First-principles data

hydrogen interstitial (H_i) in a-In-Ga-Zn-O with In:Ga:Zn = 3:1:2, 168-atom model no. 2 | HISS + transition-state theory with r²SCAN prefactors (remark: a learned potential made the glass; the activation energy is too high, to judge by measurements; the highest saddle's energy is only estimated) | Ea from an Arrhenius fit of the defect diffusivity over 100–400 °C, charge state +1: 1.44 eV | log10 of the diffusion pre-exponential factor D0 in cm²/s, charge state +1, 100 to 400 °C: -1.2